First-principles data

crystal, space group, case, method, remark, highest phonon wavenumber at q = 0 (without LO–TO splitting) [1/cm]
InSn, P4/mmm, at 2 GPa, hybrid DFT (HSE06), without LO-TO splitting, 91
cubic YLaMg4, F-43m, (110) in-plane biaxial strain of -4.5%, DFT (r2SCAN), without LO-TO splitting, 352
BaSrNb2O6, Fm-3m, -, DFT (PBEsol), without LO-TO splitting, 737
tetragonal Au4KRbP2, I-4, -, DFT (r2SCAN), without LO-TO splitting, 461